Computed values

K$_{2}$AcPu$_{3}$O$_{12}$ (R$\bar{3}$m) was studied in r2SCAN meta-GGA, where its mean atomic volume equals 17.1 Å^3/atom.
Within r2SCAN meta-GGA, YPd$_{6}$Au$_{6}$ (Immm) is found to have an electric field gradient (EFG) V$_{zz}$ at yttrium nuclei of -0.74 ×10²¹ V/m² and an EFG asymmetry (Y) of 0.08.
LiSmW2O8 (P-1, triclinic) was studied in HSE06 hybrid DFT (remark: 4f levels left out), where its computed smallest direct gap equals 5.09 eV, its computed band gap with SOC equals 4.91 eV and its computed minimum direct band gap with spin-orbit coupling equals 5.03 eV.
Within r2SCAN meta-GGA, MgAu$_{4}$Zn$_{2}$In (R$\bar{3}$m) is found to have an average Mg Bader charge of 1.64 e, an average Au Bader charge of -0.88 e, an average Zn Bader charge of 0.54 e and an average In Bader charge of 0.80 e.